## Li₂NiCu₂Zn in C2/m, No. 12
r2SCAN meta-GGA results
ρ: 5.48 g cm⁻³
cohesion energy: 2.93 eV atom⁻¹
total density of states (TDOS) at EF: 0.34 per eV per atom